1. Cu(100) (clean surface), ordered monolayer of the thiol C4H10S (R-SH → RS* + ½ H2, R = butyl), 4.51 molecules per nm², 2 per cell: optB88-vdW on rev-vdW-DF2 geometries (remark: this kind of calculation missed its lab check; without the metal adatoms that real thiolates bind; such changes were mostly too negative; noisy by about 0.05 eV) change in work function on coating -1.34 eV